Computed values

Task: estimate the r²SCAN result for Pd3SbAs (space group C2/m).
Answer: number of 4d electrons per palladium atom in filled states 9.2, DOS-weighted average of E − E_F over occupied Pd 4d states -3.37 eV, number of 5s electrons per antimony atom in filled states 1.7, DOS-weighted average of E − E_F over occupied Sb 5s states -9.58 eV, number of 5p electrons per antimony atom in filled states 3.1 and DOS-weighted average of E − E_F over occupied Sb 5p states -4.03 eV

Q: What does r2SCAN+rVV10 give for CaThBr6 (space group C2/m)?
A: The electron effective mass parallel to the layers is 29 mₑ, the conduction-band density-of-states effective mass is 16 mₑ, the effective density of states at the conduction band edge at 300 K is 1.6e+21 per cm³, the ΔE to next CB is 0.00 eV, the effective hole mass is 2.9 mₑ and the m_h* (∥ layers) is 2.4 mₑ.

Task: estimate the r²SCAN result for MgAg3In (space group P21/c).
Answer: Mg-site V_zz -0.60 ×10²¹ V/m², electric field gradient asymmetry η at the magnesium nucleus 0.45, modulus of the magnesium nuclear quadrupole coupling e²Qq/h 2.91 MHz, highest pure quadrupole resonance frequency of magnesium 0.841 MHz, In-site V_zz 5.82 ×10²¹ V/m² and electric field gradient asymmetry η at the indium nucleus 0.87

Q: What does r2SCAN+rVV10 give for AgReCl4 (space group P-1)?
A: The hull distance is 38 meV atom⁻¹, the energy of cohesion is 3.53 eV atom⁻¹, the density ρ is 5.12 g/cm3 and the heat of formation with spin-orbit effects included is -0.782 eV atom⁻¹.

Q: What does r2SCAN+rVV10 give for KLaAg2Sb2 (space group P-3m1)?
A: The hull distance is 0.0 meV atom⁻¹, the energy of cohesion is 3.56 eV atom⁻¹, the density ρ is 6.12 g/cm3 and the heat of formation with spin-orbit effects included is -0.718 eV atom⁻¹.

Task: estimate the r²SCAN result for SrCa3Ru4O12 (space group Pm).
Answer: mean atoms-in-molecules (AIM) basin volume for Sr 14.6 Å³, mean atoms-in-molecules (AIM) basin volume for Ca 11.3 Å³, mean atoms-in-molecules (AIM) basin volume for Ru 10.6 Å³ and mean atoms-in-molecules (AIM) basin volume for O 11.7 Å³

Task: estimate the r²SCAN result for normal spinel magnesium gallate.
Answer: conduction-band density-of-states effective mass 0.31 mₑ, effective density of states at the conduction band edge at 300 K 4.3e+18 per cm³, ΔE to next CB 2.79 eV, effective hole mass 3.1 mₑ, density-of-states mass m_d* for holes 8.4 mₑ and effective valence band density of states (300 K) 6.1e+20 per cm³

Q: What does r²SCAN give for Hf2ZrBi (space group P21/m)?
A: The Zr-site V_zz is -9.70 ×10²¹ V/m², the electric field gradient asymmetry η at the zirconium nucleus is 0.18, the modulus of the zirconium nuclear quadrupole coupling e²Qq/h is 41.3 MHz, the highest pure quadrupole resonance frequency of zirconium is 12.3 MHz, the Bi-site V_zz is 3.64 ×10²¹ V/m² and the electric field gradient asymmetry η at the bismuth nucleus is 0.38.

Q: What does r2SCAN+rVV10 shifted to the HSE06 gap give for KAgZrSe3 (space group P21/m)?
A: The index of refraction at 19° to the a-axis for a wavelength of 589 nm is 2.89, the refractive index at 589 nm at 38° to the c axis is 3.22 and the index of refraction along b at a wavelength of 589 nm is 3.57.

Task: estimate the r²SCAN result for K2EuNb6Cl18 (space group R-3).
Answer: hull distance 0.0 meV atom⁻¹, energy of cohesion 4.25 eV atom⁻¹ and density ρ 3.58 g/cm3

Task: estimate the r2SCAN+rVV10 result for ordered Mg0.5Hg0.5Br (space group R-3m).
Answer: hole effective mass in the ab plane 0.58 mₑ

Task: estimate the r²SCAN result for BaCa2Zn (space group Immm).
Answer: ΔH_f -0.09 eV atom⁻¹